Computed values

Formula; Case; Functional; Smallest Nb–H separation [angstrom]
gaseous NbH4⁺; triplet, rearranged, cation of: niobium tetrahydride; ωB97X-D3(BJ); 1.841